| formula | space group | case | method | lowest optical phonon at the zone centre (negative if imaginary) [cm⁻¹] |
|---|---|---|---|---|
| TaPdCu | No. 187 | - | MACE-MPA-0 (machine-learned potential) | 39.59 |
| PdCo8 | No. 139 | - | EAM (force field) | 140.8 |
| Ga2Al2Sb3P7 | No. 44 | - | SevenNet-0 (machine-learned potential) | 38.59 |
| NiAs-type PtSn | P63/mmc | +1.6% biaxial strain in the (11-20) plane | GGA-PBEsol | 74.23 |
| AuS2Cl | No. 20 | - | BEEF-vdW | 37.58 |
| Ag2ZnGeSe2Te2 | C2 | - | r²SCAN | 35.05 |
| TaVWRu | No. 99 | - | MACE-MPA-0 (machine-learned potential) | 122.9 |
| Cs4H4TeS3 | No. 8 | - | HSE | 23.64 |
| Ca2Al2Se5 | No. 164 | - | vdW-DF3-opt1 | 36.85 |
| PbCdBr2I2 | C2/m | +3.38% shear strain between [010] and [001] | DFT-LDA | 32.24 |
| TiGaB | No. 187 | +0.5% (0001) biaxial strain | DFT-LDA | 123.0 |
| RbZnP | No. 194 | keeping the KZnP lattice | GGA-PBEsol | 69.74 |
| PtRh2Ga | No. 65 | - | HSE03 | 42.52 |
| Au2CdGeSeSTe2 | No. 8 | - | GGA-PBEsol | -27.31 |
| LaAu2InO4 | No. 164 | - | r2SCAN+D3(BJ)-ATM | 18.88 |
| KMg2Cd2As3 | No. 166 | - | GGA-PBEsol | 43.58 |